Pt2NiCuAl6 (Cm), (010) surface, 8.3 Å film by DFT-r2SCAN (remark: doubtful) => density of states within about 0.2 eV of the Fermi level 0.359 states/eV per atom
VCoSi (vanadium cobalt silicide) (Pnma), (001) surface plane, thickness t = 6.8 Å by optPBE-vdW (remark: doubtful: it includes the strain energy of another functional's geometry) => surface energy 2.92 J/m²
Mg2NiO3 (magnesium nickel oxide) (P-3m1), (11-20) surface plane, thickness t = 4.5 Å by PBEsol+SOC => electron affinity 3.62 eV
Fe-Pd compound FePd3 (I4/mmm), (100) surface plane, thickness t = 7.7 Å by DFT-PBEsol => work function 4.88 eV
K2FeRuS6 (potassium iron ruthenium sulfide) (R3m) by DFT-r2SCAN => elastic Debye temperature 270.5 K
Hf3MnN (hafnium manganese nitride) (Cmcm), (110) surface plane, thickness t = 6.2 Å by DFT-PBEsol => surface energy 2.25 J/m²
(100) ZnCd2S2Te surface (Imm2), thickness t = 8.3 Å by DFT-HSE06 => ionization potential 6.02 eV
Heusler Co2TiSi by DFT-HSE06 => theoretical band gap 0.00 eV
Ti2VO6 (titanium vanadium oxide) (P42/mnm) by DFT-HSE06 (remark: doubtful) => theoretical widest gap near the Fermi level 2.230 eV
Ba3NbCr2O9 (barium niobium chromium oxide) (P-3m1) by AM05 => density of states within about 0.4 eV of the Fermi level 0.366 states/eV per atom, largest spin moment on one atom 2.092 μB
UH2O4 (Cmce), Nb dopant on a U site, 1-in-8 replacement by DFT-PBEsol => lattice constant a 4.179 Å, lattice constant b 10.11 Å, lattice constant c 6.816 Å, mean distance from the doped site to its 2 nearest neighbours 1.799 Å, change in volume per atom -0.647 %
half-Heusler CuMgSb, neutral Sb self-interstitial, 24-atom supercell, referenced to the pure elements by DFT-PBEsol (remark: doubtful: a label or description may not fit the structure that was computed) => defect formation energy 3.96 eV
ScZrSi (scandium zirconium silicide) (P4/nmm), (100) surface plane, thickness t = 4.0 Å by SOGGA => density of states within about 0.2 eV of the Fermi level 1.682 states/eV per atom
CuAsTe3 (Cmc21), (110) surface, 12.4 Å film by DFT-HSE06 => theoretical band gap 0.54 eV
Sc-Co-Sn compound Sc5Co4Sn (P4/mmm), (110) surface plane, thickness t = 8.7 Å by DFT-HSE06 => theoretical band gap 0.00 eV
CsAg3Se2 (cesium silver selenide) (C2/m), (100) surface plane, thickness t = 22.8 Å by CHGNet 0.3.0 (machine-learned potential) => surface energy 0.14 J/m²